Task: estimate the r²SCANh result for La2Y2N2Te3 (C2/m).
Answer: calculated bandgap energy 1.67 eV

Q: What does DFT-r2SCAN give for CuBa<sub>4</sub>O<sub>5</sub> (Immm)?
A: The volume per atom is 18.7 Å³/atom.

Q: What does DFT-HSE06 give for K2S2O7 (C2)?
A: The calculated bandgap energy is 7.16 eV.

Task: estimate the DFT-r2SCAN result for AlTl<sub>2</sub>NaF<sub>6</sub> (Fm-3m).
Answer: ρ<sub>calc</sub> 6.63 g/cc, formation energy ΔE<sub>cp</sub> relative to the most competing phases -43 meV/atom and cohesive energy per atom 4.40 eV atom⁻¹

Task: estimate the DFT-HSE06 result for cesium tetrafluoroborate (P4<sub>2</sub>/nmc).
Answer: calculated minimum direct band gap 10.00 eV

Task: estimate the r²SCAN+rVV10 result for Sn<sub>2</sub>TlKS<sub>6</sub> (P1).
Answer: heat of formation -0.59 eV atom⁻¹

Task: estimate the r²SCAN+U result for MnLi<sub>2</sub>KF<sub>6</sub> (P-1) (remark: the magnetic order is undecided).
Answer: max. atomic moment 4.22 μ_B, μ<sub>0M</sub> 0.38 T and energy advantage of parallel spin alignment over the best alternative arrangement 0.0 meV per magnetic atom

Q: What does DFT-HSE06 give for Pd2S3Cl (C2/m)?
A: The calculated bandgap energy is 1.15 eV.

Task: estimate the DFT-r2SCAN result for AlTa<sub>4</sub>B<sub>4</sub> (Immm) (non-spin-polarized).
Answer: heat of formation -0.67 eV atom⁻¹

Q: What does DFT-r2SCAN give for nickel diphosphide (P2<sub>1</sub>/c)?
A: The magnetic moment per atom is 0.00 Bohr magnetons per atom.

Task: estimate the DFT-PBE result for Li3YAs2 (P-3m1).
Answer: ρ<sub>calc</sub> 4.09 g/cc, formation energy ΔE<sub>cp</sub> relative to the most competing phases -10 meV/atom and cohesive energy per atom 3.51 eV atom⁻¹

Task: estimate the G0W0@r²SCAN result for Au<sub>3</sub>BiS<sub>3</sub> (R3c) (start: r²SCAN).
Answer: minimum direct G0W0 band gap (r2SCAN starting point) 2.08 eV and energy difference between the lowest direct and fundamental quasiparticle gaps (G₀W₀, r²SCAN starting point) 0.31 eV

Task: estimate the DFT-r2SCAN result for TlLuTa2O8 (C2).
Answer: magnetic moment per atom 0.00 Bohr magnetons per atom

Task: estimate the the RPA on formation and cohesion (on PBEsol's orbitals) result for α-germanium telluride (R3m).
Answer: RPA-calculated E<sub>form</sub> -0.04 eV atom⁻¹ and cohesive energy E<sub>coh</sub> from ACFDT-RPA 2.95 eV atom⁻¹
Measurements on it find a formation enthalpy of -32.64 kJ/mol (298 K) and a cohesive energy of 589 kJ/mol (heats of formation).

Task: estimate the DFT-r2SCAN result for CuEuP (I4<sub>1</sub>md).
Answer: magnetic moment per atom 2.33 Bohr magnetons per atom

Task: estimate the r²SCAN linear response result for FeNiRbF<sub>6</sub> (Pmmm).
Answer: linear-response magnon bandwidth W 115 meV, linear-response Curie–Weiss temperature Θ<sub>CW</sub> -362 K and spin-wave speed c from linear-response exchange parameters 21.8 km/s